DFT results

crystal & symmetry & theory & result \\
\hline
BaMgMo2O8 & P-3m1 & r2SCAN & calculated min. direct gap 4.66 eV \\
YSc5N6 & C2/m & HSE06 with spin–orbit coupling & intrinsic Seebeck coefficient at 600 K with DOS scattering -411 μV K⁻¹; intrinsic Seebeck coefficient at 900 K with DOS scattering -305 μV K⁻¹ \\